Relaxed structures from a DFT study of Zn on Ga's site at the Ga core of the Lomer edge dislocation in GaP (F-43m)

They can include metastable forms and reference structures, such as a clean host or a free molecule. Learned potentials proposed many of the starting structures, and made any amorphous part.

The defect in the dipole's cell (Ga279P280Zn, charge -1), relaxed in r2SCAN:
560
Lattice="19.1433 -19.3605 -1.9294 19.1434 19.3605 1.9258 0 0 15.4207" pbc="T T T"
Ga 19.171 -17.301 -0.002
P 17.365 -15.869 -0.002
P 21.184 -15.921 -0.002
Ga 19.654 -11.771 -0.002
Ga 23.489 -11.805 -0.002
Ga 15.907 -11.668 -0.001
Ga 12.145 -11.504 -0.001
P 25.486 -10.453 0
P 21.59 -10.387 -0.002
P 10.206 -10.253 -0.001
P 14.076 -10.259 -0.002
P 17.819 -10.336 -0.002
Ga 8.295 -6.411 -0.001
Ga 12.12 -6.407 -0.002
Ga 15.869 -6.305 -0.002
Ga 19.586 -6.217 -0.003
Ga 23.444 -6.206 -0.002
Ga 27.376 -6.129 -0.003
Ga 31.322 -6.132 -0.003
P 10.205 -5.159 -0.003
P 6.462 -5.017 -0.001
P 13.955 -5.02 -0.003
P 17.655 -4.836 -0.004
P 21.465 -4.825 -0.002
P 25.352 -4.771 -0.003
P 33.347 -4.773 -0.003
P 29.35 -4.658 -0.003
Ga 9.019 -1.172 -0.002
Ga 11.445 -1.176 0.008
Ga 5.341 -0.778 -0.001
Ga 15.062 -0.774 0.009
Ga 1.475 -0.711 0
Ga 18.931 -0.706 -0.004
Ga 22.824 -0.668 -0.002
Ga 35.873 -0.67 -0.003
Ga 26.777 -0.576 -0.003
Ga 31.921 -0.576 -0.003
P 18.789 -18.648 1.926
Ga 21.397 -14.553 1.925
Ga 17.583 -14.507 1.926
P 23.405 -13.202 1.925
P 19.543 -13.14 1.925
P 15.836 -12.995 1.926
Ga 10.207 -8.96 1.926
Ga 14.067 -8.964 1.926
Ga 17.822 -8.995 1.926
Ga 21.594 -8.997 1.925
Ga 25.48 -9.025 1.926
P 8.271 -7.703 1.926
P 12.14 -7.702 1.925
P 15.946 -7.624 1.925
P 19.688 -7.589 1.925
P 23.527 -7.611 1.926
P 27.416 -7.566 1.925
Ga 10.203 -3.883 1.928
Ga 6.584 -3.707 1.926
Ga 13.842 -3.714 1.928
Ga 17.461 -3.481 1.927
Ga 21.278 -3.448 1.925
Ga 25.218 -3.372 1.925
Ga 33.48 -3.375 1.925
Ga 29.349 -3.226 1.925
P 8.455 -2.419 1.922
P 11.961 -2.443 1.929
P 4.922 -2.122 1.925
P 15.501 -2.129 1.925
P 19.282 -2.062 1.923
P 23.141 -2.032 1.925
P 35.558 -2.033 1.924
P 27.149 -1.928 1.925
P 31.55 -1.929 1.925
Ga 7.873 1.835 1.921
Ga 12.588 1.788 1.907
Ga 3.89 2.014 1.926
Ga 16.527 2.01 1.919
Ga 20.385 2.059 1.924
Ga 24.172 2.119 1.925
Ga 34.528 2.119 1.924
Ga 27.7 2.574 1.925
Ga 31.001 2.574 1.925
P 10.206 2.976 1.919
P 5.991 3.328 1.926
P 14.43 3.326 1.921
P 18.374 3.439 1.925
P 22.192 3.491 1.926
P 25.757 3.77 1.925
P 32.943 3.771 1.925
P 29.35 4.12 1.925
Ga 8.261 7.415 1.927
Ga 12.144 7.396 1.916
Ga 16.068 7.553 1.925
Ga 19.902 7.588 1.926
Ga 23.649 7.691 1.925
Ga 27.411 7.856 1.925
P 10.206 8.876 1.926
P 14.063 8.897 1.925
P 17.967 8.974 1.928
P 21.738 9.025 1.926
P 25.479 9.1 1.925
Ga 16.11 13.149 1.926
Ga 19.97 13.142 1.926
Ga 23.69 13.056 1.925
P 18.09 14.534 1.926
P 21.903 14.525 1.925
Ga 10.206 4.436 3.844
Ga 14.265 4.702 3.847
Ga 19.172 -17.301 3.854
P 17.366 -15.868 3.853
P 21.185 -15.921 3.853
Ga 19.656 -11.772 3.853
Ga 23.492 -11.807 3.853
Ga 15.907 -11.669 3.854
Ga 12.145 -11.505 3.854
P 25.49 -10.457 3.853
P 21.592 -10.388 3.852
P 10.206 -10.253 3.854
P 14.076 -10.26 3.853
P 17.82 -10.337 3.853
Ga 8.292 -6.415 3.856
Ga 12.118 -6.411 3.854
Ga 15.872 -6.31 3.854
Ga 19.59 -6.221 3.854
Ga 23.445 -6.206 3.853
Ga 27.377 -6.13 3.853
Ga 31.323 -6.132 3.852
P 10.203 -5.163 3.855
P 6.46 -5.019 3.854
P 13.956 -5.027 3.854
P 17.658 -4.842 3.853
P 21.466 -4.825 3.853
P 25.353 -4.771 3.853
P 33.347 -4.773 3.852
P 29.35 -4.658 3.852
Ga 9.004 -1.186 3.853
Ga 11.426 -1.196 3.851
Ga 5.333 -0.786 3.854
Ga 15.091 -0.796 3.853
Ga 1.474 -0.712 3.855
Ga 18.94 -0.714 3.852
Ga 22.826 -0.669 3.853
Ga 35.874 -0.67 3.852
Ga 26.778 -0.576 3.853
Ga 31.921 -0.576 3.852
P 7.429 0.518 3.852
P 12.996 0.508 3.861
P 3.522 0.667 3.855
P 16.895 0.665 3.852
P 20.768 0.712 3.853
P 24.655 0.785 3.853
P 34.046 0.785 3.852
P 28.23 1.293 3.853
P 30.471 1.293 3.853
Ga 6.152 4.711 3.853
Ga 18.16 4.805 3.852
Ga 21.973 4.852 3.853
Ga 25.658 5.093 3.853
Ga 33.042 5.094 3.852
Ga 29.35 5.368 3.852
P 8.246 5.968 3.853
P 12.166 5.961 3.852
P 16.151 6.156 3.853
P 20.014 6.22 3.853
P 23.72 6.365 3.853
P 27.417 6.572 3.853
P 31.283 6.572 3.852
Ga 10.207 10.319 3.853
Ga 14.073 10.327 3.853
Ga 17.962 10.362 3.855
Ga 21.736 10.366 3.853
Ga 25.489 10.394 3.853
P 16.027 11.745 3.854
P 23.611 11.739 3.853
P 12.14 11.793 3.854
P 19.869 11.773 3.854
Ga 18.276 15.909 3.854
Ga 22.1 15.883 3.853
P 20.276 17.298 3.853
P 18.789 -18.648 5.781
Ga 21.397 -14.553 5.781
Ga 17.583 -14.507 5.781
P 23.405 -13.202 5.781
P 19.543 -13.14 5.781
P 15.836 -12.994 5.781
Ga 10.206 -8.962 5.782
Ga 14.067 -8.966 5.781
Ga 17.823 -8.997 5.781
Ga 21.596 -8.998 5.78
Ga 25.48 -9.025 5.779
P 8.269 -7.707 5.782
P 12.14 -7.704 5.782
P 15.948 -7.627 5.781
P 19.689 -7.591 5.781
P 23.527 -7.611 5.779
P 27.417 -7.566 5.78
Ga 10.206 -3.882 5.782
Ga 6.581 -3.711 5.782
Ga 13.839 -3.718 5.782
Ga 17.464 -3.485 5.781
Ga 21.28 -3.451 5.781
Ga 25.219 -3.373 5.78
Ga 33.48 -3.375 5.78
Ga 29.349 -3.227 5.78
P 8.454 -2.424 5.782
P 11.963 -2.434 5.781
P 4.921 -2.124 5.783
P 15.499 -2.132 5.781
P 19.283 -2.064 5.781
P 23.142 -2.032 5.781
P 35.558 -2.033 5.78
P 27.15 -1.928 5.78
P 31.55 -1.929 5.78
Ga 7.865 1.829 5.782
Ga 12.561 1.821 5.782
Ga 3.89 2.013 5.783
Ga 16.528 2.008 5.781
Ga 20.385 2.058 5.781
Ga 24.172 2.119 5.781
Ga 34.528 2.119 5.779
Ga 27.7 2.574 5.78
Ga 31 2.575 5.78
P 10.207 2.981 5.782
P 5.991 3.329 5.782
P 14.427 3.327 5.782
P 18.373 3.439 5.781
P 22.191 3.491 5.781
P 25.757 3.77 5.78
P 32.944 3.771 5.78
P 29.35 4.12 5.78
Ga 8.267 7.409 5.782
Ga 12.145 7.401 5.782
Ga 16.065 7.549 5.782
Ga 19.902 7.588 5.781
Ga 23.648 7.69 5.78
Ga 27.411 7.855 5.78
P 10.207 8.876 5.782
P 14.065 8.898 5.782
P 17.965 8.971 5.781
P 21.737 9.025 5.781
P 25.479 9.099 5.78
Ga 16.109 13.149 5.782
Ga 19.969 13.142 5.781
Ga 23.689 13.055 5.78
P 18.09 14.533 5.781
P 21.903 14.525 5.781
Ga 19.171 -17.301 7.709
P 17.365 -15.869 7.709
P 21.184 -15.921 7.709
Ga 19.655 -11.772 7.709
Ga 23.49 -11.805 7.708
Ga 15.907 -11.668 7.709
Ga 12.145 -11.505 7.709
P 25.486 -10.453 7.706
P 21.59 -10.387 7.708
P 10.206 -10.253 7.71
P 14.076 -10.26 7.709
P 17.819 -10.337 7.709
Ga 8.292 -6.415 7.709
Ga 12.118 -6.411 7.709
Ga 15.872 -6.31 7.708
Ga 19.59 -6.221 7.708
Ga 23.445 -6.207 7.708
Ga 27.376 -6.13 7.708
Ga 31.323 -6.132 7.708
P 10.203 -5.163 7.708
P 6.46 -5.02 7.711
P 13.956 -5.027 7.709
P 17.658 -4.842 7.708
P 21.466 -4.826 7.709
P 25.353 -4.771 7.708
P 33.347 -4.773 7.708
P 29.35 -4.659 7.708
Ga 9.003 -1.186 7.712
Ga 11.426 -1.196 7.711
Ga 5.332 -0.786 7.712
Ga 15.091 -0.796 7.709
Ga 1.474 -0.712 7.711
Ga 18.94 -0.714 7.71
Ga 22.826 -0.669 7.709
Ga 35.874 -0.67 7.707
Ga 26.778 -0.576 7.708
Ga 31.921 -0.576 7.708
P 7.429 0.518 7.713
P 12.996 0.508 7.702
P 3.522 0.667 7.711
P 16.895 0.665 7.71
P 20.768 0.712 7.709
P 24.655 0.785 7.708
P 34.046 0.785 7.707
P 28.23 1.293 7.708
P 30.471 1.294 7.708
Ga 10.205 4.436 7.719
Ga 6.152 4.712 7.712
Ga 14.265 4.702 7.716
Ga 18.16 4.805 7.711
Ga 21.973 4.852 7.709
Ga 25.658 5.093 7.708
Ga 33.042 5.094 7.707
Ga 29.35 5.368 7.708
P 8.246 5.968 7.711
P 12.166 5.961 7.712
P 16.151 6.156 7.71
P 20.014 6.22 7.709
P 23.72 6.365 7.708
P 27.417 6.572 7.708
P 31.283 6.573 7.707
Ga 10.207 10.318 7.711
Ga 14.073 10.327 7.711
Ga 17.962 10.362 7.708
Ga 21.735 10.366 7.708
Ga 25.487 10.392 7.708
P 16.027 11.745 7.709
P 23.611 11.738 7.708
P 12.14 11.793 7.709
P 19.869 11.773 7.708
Ga 18.276 15.909 7.709
Ga 22.098 15.882 7.709
P 20.275 17.297 7.709
P 18.789 -18.648 9.636
Ga 21.394 -14.553 9.637
Ga 17.582 -14.507 9.636
P 23.4 -13.2 9.635
P 19.54 -13.14 9.636
P 15.835 -12.994 9.637
Ga 10.207 -8.96 9.638
Ga 14.066 -8.964 9.637
Ga 17.821 -8.995 9.637
Ga 21.594 -8.997 9.636
Ga 25.479 -9.025 9.635
P 8.271 -7.703 9.638
P 12.14 -7.701 9.638
P 15.946 -7.624 9.638
P 19.688 -7.589 9.637
P 23.526 -7.611 9.635
P 27.416 -7.566 9.635
Ga 10.203 -3.883 9.636
Ga 6.583 -3.708 9.638
Ga 13.842 -3.714 9.635
Ga 17.461 -3.481 9.635
Ga 21.278 -3.449 9.636
Ga 25.218 -3.372 9.635
Ga 33.48 -3.375 9.635
Ga 29.349 -3.227 9.635
P 8.455 -2.42 9.642
P 11.961 -2.442 9.634
P 4.922 -2.122 9.641
P 15.501 -2.129 9.638
P 19.282 -2.062 9.638
P 23.141 -2.032 9.636
P 35.558 -2.033 9.635
P 27.149 -1.929 9.636
P 31.55 -1.929 9.635
Ga 7.873 1.835 9.643
Ga 3.89 2.014 9.639
Ga 16.527 2.01 9.643
Ga 20.385 2.059 9.638
Ga 24.172 2.119 9.636
Ga 34.528 2.119 9.635
Ga 27.7 2.574 9.635
Ga 31.001 2.575 9.635
P 10.206 2.976 9.644
P 5.991 3.329 9.639
P 14.43 3.326 9.643
P 18.374 3.439 9.638
P 22.192 3.491 9.636
P 25.757 3.77 9.636
P 32.943 3.771 9.635
P 29.35 4.12 9.635
Ga 8.261 7.415 9.638
Ga 12.144 7.396 9.647
Ga 16.068 7.553 9.638
Ga 19.902 7.588 9.637
Ga 23.648 7.69 9.636
Ga 27.411 7.855 9.636
P 10.206 8.876 9.638
P 14.064 8.897 9.638
P 17.967 8.974 9.635
P 21.738 9.025 9.636
P 25.479 9.099 9.636
Ga 16.11 13.148 9.637
Ga 19.969 13.141 9.637
Ga 23.689 13.055 9.636
P 18.09 14.533 9.637
P 21.902 14.524 9.637
Ga 12.588 1.789 9.655
Ga 19.169 -17.301 11.564
P 17.363 -15.869 11.564
P 21.179 -15.92 11.564
Ga 19.654 -11.771 11.564
Ga 23.489 -11.805 11.563
Ga 15.906 -11.668 11.564
Ga 12.145 -11.504 11.565
P 25.486 -10.454 11.563
P 21.589 -10.387 11.564
P 10.206 -10.253 11.565
P 14.076 -10.259 11.564
P 17.818 -10.336 11.564
Ga 8.295 -6.411 11.566
Ga 12.119 -6.407 11.565
Ga 15.869 -6.305 11.565
Ga 19.586 -6.217 11.564
Ga 23.444 -6.207 11.563
Ga 27.375 -6.13 11.563
Ga 31.322 -6.132 11.563
P 10.205 -5.158 11.566
P 6.462 -5.017 11.566
P 13.955 -5.02 11.566
P 17.655 -4.836 11.566
P 21.465 -4.825 11.564
P 25.352 -4.771 11.563
P 33.347 -4.773 11.563
P 29.349 -4.659 11.563
Ga 9.019 -1.173 11.567
Ga 11.444 -1.176 11.554
Ga 5.341 -0.778 11.567
Ga 15.062 -0.774 11.553
Ga 1.475 -0.711 11.566
Ga 18.932 -0.706 11.565
Ga 22.824 -0.668 11.564
Ga 35.873 -0.67 11.562
Ga 26.777 -0.576 11.563
Ga 31.921 -0.576 11.563
P 7.433 0.525 11.574
P 13.006 0.516 11.58
P 3.522 0.667 11.566
P 16.89 0.667 11.57
P 20.768 0.712 11.564
P 24.654 0.784 11.564
P 34.046 0.785 11.562
P 28.23 1.293 11.563
P 30.471 1.293 11.563
Ga 10.18 4.433 11.586
Ga 6.146 4.715 11.567
Ga 14.275 4.694 11.59
Ga 18.16 4.806 11.568
Ga 21.973 4.852 11.565
Ga 25.658 5.093 11.563
Ga 33.041 5.094 11.563
Ga 29.35 5.368 11.563
P 8.235 5.977 11.56
P 12.162 5.95 11.569
P 16.154 6.161 11.56
P 20.015 6.221 11.564
P 23.721 6.365 11.564
P 27.417 6.572 11.563
P 31.282 6.572 11.563
Ga 10.205 10.318 11.566
Ga 14.074 10.326 11.566
Ga 17.962 10.361 11.565
Ga 21.736 10.366 11.564
Ga 25.489 10.394 11.564
P 16.027 11.745 11.565
P 23.611 11.739 11.564
P 12.14 11.792 11.565
P 19.869 11.772 11.564
Ga 18.276 15.909 11.564
Ga 22.1 15.883 11.565
P 20.276 17.297 11.564
P 18.789 -18.648 13.492
Ga 21.394 -14.553 13.491
Ga 17.582 -14.507 13.491
P 23.4 -13.2 13.492
P 19.54 -13.139 13.491
P 15.834 -12.994 13.492
Ga 10.207 -8.96 13.492
Ga 14.067 -8.964 13.492
Ga 17.821 -8.994 13.492
Ga 21.594 -8.997 13.491
Ga 25.479 -9.025 13.491
P 8.271 -7.703 13.493
P 12.14 -7.701 13.492
P 15.946 -7.623 13.492
P 19.687 -7.588 13.491
P 23.526 -7.611 13.491
P 27.415 -7.566 13.491
Ga 10.209 -3.872 13.492
Ga 6.586 -3.704 13.493
Ga 13.839 -3.702 13.492
Ga 17.45 -3.47 13.491
Ga 21.276 -3.447 13.491
Ga 25.217 -3.372 13.491
Ga 33.48 -3.375 13.49
Ga 29.348 -3.226 13.49
P 8.458 -2.415 13.493
P 11.961 -2.424 13.491
P 4.923 -2.12 13.493
P 15.493 -2.112 13.492
P 19.279 -2.061 13.491
P 23.14 -2.032 13.491
P 35.559 -2.033 13.49
P 27.149 -1.928 13.491
P 31.55 -1.929 13.49
Zn 12.536 1.833 13.491
Ga 7.883 1.872 13.492
Ga 3.886 2.018 13.493
Ga 16.503 2.036 13.491
Ga 20.385 2.061 13.491
Ga 24.173 2.119 13.491
Ga 34.527 2.119 13.49
Ga 27.7 2.574 13.49
Ga 31 2.574 13.49
P 10.16 2.978 13.492
P 5.976 3.33 13.493
P 14.419 3.315 13.492
P 18.377 3.435 13.492
P 22.194 3.491 13.491
P 25.758 3.77 13.491
P 32.943 3.771 13.49
P 29.35 4.12 13.491
Ga 8.261 7.412 13.492
Ga 12.143 7.395 13.492
Ga 16.067 7.548 13.492
Ga 19.902 7.588 13.492
Ga 23.649 7.691 13.491
Ga 27.411 7.856 13.491
P 10.205 8.876 13.492
P 14.064 8.896 13.492
P 17.966 8.972 13.492
P 21.738 9.025 13.491
P 25.479 9.1 13.491
Ga 16.11 13.149 13.492
Ga 19.97 13.142 13.492
Ga 23.69 13.056 13.492
P 18.09 14.534 13.492
P 21.903 14.525 13.492
P 7.433 0.525 15.411
P 13.006 0.516 15.403
P 3.522 0.667 15.42
P 16.89 0.667 15.412
P 20.767 0.712 15.418
P 24.654 0.784 15.419
P 34.046 0.785 15.417
P 28.23 1.293 15.418
P 30.471 1.293 15.418
Ga 10.179 4.432 15.398
Ga 6.146 4.715 15.418
Ga 14.275 4.694 15.393
Ga 18.16 4.806 15.415
Ga 21.973 4.852 15.418
Ga 25.658 5.093 15.418
Ga 33.041 5.094 15.418
Ga 29.35 5.368 15.418
P 12.162 5.95 15.415
P 8.235 5.977 15.424
P 16.154 6.161 15.424
P 20.015 6.221 15.419
P 23.721 6.365 15.419
P 27.417 6.572 15.418
P 31.282 6.573 15.418
Ga 10.205 10.318 15.419
Ga 14.074 10.326 15.418
Ga 17.962 10.361 15.42
Ga 21.736 10.366 15.419
Ga 25.489 10.394 15.419
P 16.027 11.745 15.42
P 23.612 11.739 15.419
P 12.14 11.792 15.42
P 19.869 11.772 15.419
Ga 18.277 15.909 15.419
Ga 22.101 15.885 15.419
P 20.276 17.298 15.419
